crystal	space group	case	theory	remark	result
Sr2CdSb2	Cmc21	-0.5% uniaxial strain along [001]	r²SCAN	without LO-TO splitting	highest Γ-point phonon frequency 154 cm⁻¹
Cs2RuBr2Cl4	I4/mmm	-	r²SCAN	-	V/N 31.8 A^3/atom
Al5P4As	I-4m2	-	PET-OMat-S (machine-learned potential)	-	ΔEf -0.59 eV/atom
WRuCu2	#119	-	HSE06	without LO-TO splitting	highest Γ-point phonon frequency 246 cm⁻¹